DFT results

DFT (PBE) predicts that Nb8Cr2Sn3Si3 in #42 has a magnetic moment of 0.0 μB/atom.
DFT (PBEsol) gives RbLaCuO3 in #44 (under 6 GPa pressure) a volume of 14 Å³/atom.
DFT-LDA predicts that Si2C3 in #160 (remark: doubtful: it includes the strain energy of another functional's geometry) has a formation energy of 0.4 eV/atom.
DFT (PBE) predicts that AuInS2 in #156 has a volume of 27 Å³/atom.
WC gives Ru2CoNi in #10 a calculated band gap of 0.0 eV.
SevenNet-l3i5+D3(BJ) (machine-learned potential) gives PbCd4S4Se in I-4m2 (-1.5% biaxial strain in the (100) plane) an energy relative to the unstrained cell of 2.215 meV/atom and a mean in-plane stress, positive in tension of -0.836 GPa.
MACE-MPA-0 (machine-learned potential) gives Co2Ni2GeSi3 in Pm (-2% uniaxial strain along [001]) an energy relative to the unstrained cell of 2.041 meV/atom and a uniaxial stress, positive in tension of -2.560 GPa.
DFT (PBE) predicts that a two-dimensional (2D) nanosheet of CoSb2Te4 has a lattice constant a of 4.116 Å, a mean distance to the nearest neighbour of 2.848 Å, a height between the outermost atoms of 10.46 Å, a shortest distance from Sb to its first shell of neighbours of 2.965 Å and a longest distance from Sb to its first shell of neighbours of 3.231 Å.
PET-OMAD-S (machine-learned potential) predicts that ZrMoN2 in #187 (+1% (0001) biaxial strain) has a lowest optical phonon at the zone centre (negative if imaginary) of 147.1 cm⁻¹.
DFT (PBEsol) predicts that CuBi in P63/mmc (+3.6% uniaxial strain along [1-100]) has a lattice constant a of 4.443 Å, a lattice constant c of 5.056 Å, a density of 10.76 g/cm³, a mean distance to the nearest neighbour of 2.675 Å, a shortest distance from Cu to its first shell of neighbours of 2.528 Å and a longest distance from Cu to its first shell of neighbours of 2.850 Å.
r2SCAN+rVV10 predicts that NbMoSe4 in #187 ((0001) plane strained biaxially by -3.6%, remaining dimensions unchanged) has a density of states within about 0.2 eV of the Fermi level of 0.469 states/eV per atom.
HSE06@PBE predicts that ordered Ge0.3Si0.7 in #44 (+3% (001) biaxial strain) has a calculated smallest direct gap of 1.063 eV.